Within HSE06 ΔSCF on r2SCAN+rVV10 geometries, a C atom (bonded to 3 H and C; 2.6 Å above the adsorbate-free surface's top heavy atom) of intact adsorbed Zr(NEtMe)4 on amorphous Al2O3 with 7.2 OH per nm² (coverage 0.45 per nm²) (remark: not checked against measurements; one small patch, and a learned potential made the glass; the surface is metastable, as it has a lower form; at best metastable, as a reacted form is lower; a bond of the surface opens) is found to have a C 1s core-level shift (CLS) relative to C bonded to 3 H and C in gas-phase Zr(NEtMe)4 of -0.38 eV.
A C atom (bonded to H, 2 C and Co; one of 5 alike) of intact adsorbed CoCp(CO)2 on bare (-111) surface of monoclinic HfO2 (θ = 0.76 nm⁻²) was studied in PBEsol ΔSCF on r2SCAN+rVV10 geometries (remark: not checked against measurements), where its core-level C 1s binding-energy shift (relative to C bonded to H, 2 C and Co in gaseous CoCp(CO)2) equals -1.18 eV.